Calculated properties

1. O vacancy near the interface of Hf0.5Zr0.5O2 on SiO2 on Si(001), 4.7 Å into the amorphous Hf0.5Zr0.5O2 from interface 3, the second interface of SiO2 with Hf0.5Zr0.5O2, at a site bonded to 2 Hf + 1 Zr: DFT (r2SCAN) (remark: one site in one model; one charge is only metastable; the glass itself may hold the carrier; includes a wider rearrangement of the stack; not converged with the cell's size; a lower structure may be missing; the same calculation in HSE06 missed its lab check) Fermi energy relative to the Si VBM at which charge states +2 and +1 are equally stable 1.16 eV
2. a Si vacancy near the interface of Si3N4 on Si(001), 5.5 Å into the Si from interface 2, at a site bonded to 4 Si: HISS (remark: one site in one model; the same calculation in HSE06 missed its lab check) Fermi energy relative to the Si VBM at which charge states 0 and -1 are equally stable 1.33 eV
3. near-interfacial N-centered dangling bond (back-bond atoms: 2 Si) in a nitrided-SiO2-on-Si(110) structure, 0.2 Å into the Si from interface 2: DFT (r2SCAN) (remark: one site in one model; the defect moves or rebonds away from this site; the same calculation in HSE06 failed its lab check) Fermi energy relative to the Si VBM at which charge states +1 and 0 are equally stable 0.34 eV
4. oxygen vacancy near the interface of silicon (001) with HfSiO4, 0.4 Å into the amorphous HfSiO4 from interface 1, the upper (001) face of Si against HfSiO4, at a site bonded to 1 Hf + 1 Si: TASK (remark: one site in one model; one charge is only metastable; a lower structure may be missing; the same calculation in HSE06 missed its lab check) Fermi energy relative to the Si VBM at which charge states +2 and +1 are equally stable -0.41 eV, Fermi energy relative to the Si VBM at which charge states +2 and 0 are equally stable -0.40 eV
5. silicon dangling bond with two N neighbors and one O neighbor, near the interface between Si(001) and Si4O5N2, 1.9 Å into the amorphous Si4O5N2 from interface 1: hybrid DFT (HSE06) (remark: one site in one model; this method missed its lab check) Fermi energy relative to the Si VBM at which charge states +1 and 0 are equally stable 1.13 eV, separation of the Si conduction-band bottom from the +1/0 charge-state transition level, E_CBM − ε 0.00 eV, Fermi level above the amorphous Si4O5N2 VBM at which charge states +1 and 0 have equal formation energy 3.56 eV, trap depth below the conduction band of amorphous Si4O5N2, +1/0 transition 2.44 eV
6. near-interface Si dangling bond (back bonds: 2 Si, 1 O) in Al2O3 on Si(001), 0.6 Å into the Si from interface 2, the lower (001) face of Si against Al2O3: hybrid DFT (HSE06) (remark: one site in one model; this method failed its lab check) Fermi energy relative to the Si VBM at which charge states +1 and 0 are equally stable 0.31 eV, separation of the Si conduction-band bottom from the +1/0 charge-state transition level, E_CBM − ε 0.82 eV, Fermi level above the amorphous Al2O3 VBM at which charge states +1 and 0 have equal formation energy 3.73 eV, trap depth below the conduction band of amorphous Al2O3, +1/0 transition 1.71 eV, Fermi energy relative to the Si VBM at which charge states 0 and -1 are equally stable 0.51 eV, separation of the Si conduction-band bottom from the 0/-1 charge-state transition level, E_CBM − ε 0.62 eV
7. near-interface N dangling bond back-bonded to two Si for Si2N2O on Si(001), 0.4 Å into the amorphous Si2N2O from interface 1: HISS (remark: one site in one model; the defect moves or rebonds away from this site; the same calculation in HSE06 missed its lab check) Fermi energy relative to the Si VBM at which charge states +1 and 0 are equally stable 0.73 eV
8. an O vacancy near the interface of HfO2 on Si(001), 5.2 Å into the amorphous HfO2 from interface 2, the lower (001) face of Si against HfO2, at a site bonded to 3 Hf: TASK (remark: one site in one model; one charge is only metastable; the glass itself may hold the carrier; the defect moves or rebonds away from this site; a nearby site is lower; a lower structure may be missing; the same calculation in HSE06 missed its lab check) Fermi energy relative to the Si VBM at which charge states +2 and 0 are equally stable 1.56 eV